formula, space group, case, functional, computed band gap E_g [eV]
orthorhombic In3P2As (100), Pmn21, film thickness 6.3 Å, r²SCAN+D4+SOC, 0.9
PdGa, P213, "(001) surface, 14.6 Å film", HSEsol, 0.0
tetragonal intermetallic NbAu (110), P4/mmm, film thickness 12.0 Å, HSE06 hybrid DFT, 0.0
trigonal niobium tungsten molybdenum carbide Nb2WMoC4 (11-20), P3m1, film thickness 7.4 Å, HSE06 hybrid DFT, 0.0
trigonal zinc hafnium nitride ZnHfN2 (11-20), P3m1, film thickness 6.5 Å, HSE12, 3.4
GaAl4PAs4, Cm, "(010) surface, 4.0 Å film", GAM, 2.2
hexagonal intermetallic Sr3PtAl3Sn2, P-62m, -, TPSS, 0.0
monoclinic Si2GeO6, C2, -, HSEsol, 6.7